Simulation summary

Task: estimate the r2SCAN+rVV10//rev-vdW-DF2 result for the reaction Rh(MeCp)(chd)(g) + 63/2 H2O2(g) → Rh(s) + 12 CO2(g) + 39 H2O(g) (chd: 1,3-cyclohexadiene) (remark: this method missed its lab check, putting depositions too far uphill).
Answer: ΔE_elec of reaction -101.14 eV, Gibbs reaction energy at 200 °C, all gases at 1 bar each -113.74 eV, Gibbs reaction energy at 300 °C, all gases at 1 bar each -116.24 eV and Gibbs reaction energy at 400 °C, all gases at 1 bar each -118.66 eV

Q: What does RPBE//rev-vdW-DF2 give for the reaction 2 WOCl4(g) + 6 HI(g) → W(s) + WO2Cl2(g) + 3 I2(g) + 6 HCl(g) (remark: this method missed its lab check, putting depositions too far uphill)?
A: The ΔE_elec of reaction is 1.67 eV, the Gibbs reaction energy at 200 °C, all gases at 1 bar each is 0.52 eV, the Gibbs reaction energy at 300 °C, all gases at 1 bar each is 0.26 eV and the Gibbs reaction energy at 400 °C, all gases at 1 bar each is 0.00 eV.

Task: estimate the RPBE//rev-vdW-DF2 result for the reaction Cu(hfac)2(g) + SiH4(g) → Cu(s) + SiH3OC(CF3)(CHC(CF3)(O))(g) + Hhfac(g) (Hhfac: hexafluoroacetylacetone (enol), hfac: hexafluoroacetylacetonate) (remark: this method missed its lab check, putting depositions too far uphill).
Answer: ΔE_elec of reaction -1.00 eV, Gibbs reaction energy at 200 °C, all gases at 1 bar each -1.15 eV, Gibbs reaction energy at 300 °C, all gases at 1 bar each -1.20 eV and Gibbs reaction energy at 400 °C, all gases at 1 bar each -1.25 eV

Task: estimate the optB88-vdW//rev-vdW-DF2 result for the conversion of 10 TiF4 and 12 SiHCl3 gas molecules into one formula unit of solid TiSi2 plus 9 TiCl4, 10 SiF4 and 6 H2 in the gas phase (remark: this method missed its lab check, putting depositions too far uphill).
Answer: ΔE_elec of reaction -11.05 eV, Gibbs reaction energy at 200 °C, all gases at 1 bar each -11.31 eV, Gibbs reaction energy at 300 °C, all gases at 1 bar each -11.35 eV and Gibbs reaction energy at 400 °C, all gases at 1 bar each -11.42 eV

Task: estimate the optB88-vdW//rev-vdW-DF2 result for the reaction Ir(CH2CHCH2)(CO)3(g) + 3 (CH3)2NNH2(g) → Ir(s) + 3 CH3NCH2(g) + 3 HCN(g) + 3 CO(g) + 11/2 H2(g) (remark: this method missed its lab check, putting depositions too far uphill).
Answer: ΔE_elec of reaction 6.81 eV, Gibbs reaction energy at 200 °C, all gases at 1 bar each -1.96 eV, Gibbs reaction energy at 300 °C, all gases at 1 bar each -3.44 eV and Gibbs reaction energy at 400 °C, all gases at 1 bar each -4.93 eV

Task: estimate the optB88-vdW//rev-vdW-DF2 result for the reaction Hf(CH3O)(MeCp)2(CH3)(g) + SiHCl3(g) → HfSi(s) + 2 cyclo[C(CH2)CHCHCHCH](g) + CO(g) + H2(g) + CH4(g) + 3 HCl(g) (remark: this method missed its lab check, putting depositions too far uphill).
Answer: ΔE_elec of reaction 8.00 eV, Gibbs reaction energy at 200 °C, all gases at 1 bar each 3.39 eV, Gibbs reaction energy at 300 °C, all gases at 1 bar each 2.56 eV and Gibbs reaction energy at 400 °C, all gases at 1 bar each 1.74 eV

Task: estimate the rev-vdW-DF2 result for the reaction Ru(PhEt)(chd)(g) + 1/2 O2(g) → Ru(s) + PhEt(g) + C6H6(g) + H2O(g) (PhEt: ethylbenzene, chd: 1,3-cyclohexadiene) (remark: this method missed its lab check, putting depositions too far uphill).
Answer: ΔE_elec of reaction -3.41 eV, Gibbs reaction energy at 200 °C, all gases at 1 bar each -4.65 eV, Gibbs reaction energy at 300 °C, all gases at 1 bar each -4.90 eV and Gibbs reaction energy at 400 °C, all gases at 1 bar each -5.15 eV

Task: estimate the rev-vdW-DF2 result for the nickel growth reaction NiCl2(gas) + 1/4 Si2H6(gas) → Ni(solid) + 1/2 SiCl4(gas) + 3/4 H2(gas) (remark: this method missed its lab check, putting depositions too far uphill).
Answer: ΔE_elec of reaction -3.03 eV, Gibbs reaction energy at 200 °C, all gases at 1 bar each -2.75 eV, Gibbs reaction energy at 300 °C, all gases at 1 bar each -2.69 eV and Gibbs reaction energy at 400 °C, all gases at 1 bar each -2.62 eV